Computed values

gas-phase reaction Al(CH3CH(CH2)CH3)2(iPr-amd) → Al(CH3CH(CH3)NC(CH3)NCHCH3)(CH3CH(CH2)CH3)2 + CH3, iPr-amd: N,N'-diisopropylacetamidinate; r²SCAN-D4//PBE0-D3(BJ) (remark: not checked against measurements); reaction enthalpy at 298 K: 281.2 kJ/mol
gas-phase reaction Hf(tBu)(OMe)3 → HfH(OMe)3 + Me2C=CH2; PBE0-D3(BJ) (remark: not checked against measurements); reaction enthalpy at 298 K: 99.0 kJ/mol; reaction entropy at 298 K and 1 bar: 167 J/(mol K)
gas-phase reaction Al(N(CH3)2)2(iPr-amd) → Al(N(CH3)2)2 + iPr-amd, iPr-amd: N,N'-diisopropylacetamidinate; PBE0-D3(BJ) (remark: not checked against measurements); reaction enthalpy at 298 K: 483.7 kJ/mol; reaction entropy at 298 K and 1 bar: 211 J/(mol K)
gas-phase reaction AlMe2(OiPr) + HF → AlMe2F + iPrOH; PBE0-D3(BJ) (remark: not checked against measurements); reaction enthalpy at 298 K: -49.5 kJ/mol; reaction entropy at 298 K and 1 bar: 36 J/(mol K)
the gas-phase addition MoO2I2 + SiH2Cl2 → MoO(SiH2ClO)ClI2; r²SCAN-D4//ωB97X-D3(BJ) (remark: not checked against measurements); reaction enthalpy at 298 K: -17.5 kJ/mol
the gas-phase oxidative addition Ni(CO)3 + SiH2Cl2 → NiH(SiHCl2)(CO)3; PW6B95-D3(BJ)//ωB97X-D3(BJ) (remark: the same calculation in ωB97M-V missed its lab check on transition metals' reaction enthalpies; the bond is only partly broken in the product); reaction enthalpy at 298 K: -17.0 kJ/mol
gas-phase reaction Nb(NEtMe)5 + H2O → Nb(NEtMe)4(OH) + HNEtMe; ωB97M(2)//PBE0-D3(BJ) (remark: not checked against measurements); reaction enthalpy at 298 K: -44.1 kJ/mol
gas-phase oxidative-addition pathway from IrCl3 + NH3 to IrH(NH2)Cl3; r²SCAN-D4//ωB97X-D3(BJ) (remark: the same calculation in ωB97M-V missed its lab check on transition metals' reaction enthalpies; a ground state's spin is unsure; strong spin-orbit coupling is left out); reaction enthalpy at 298 K: -62.8 kJ/mol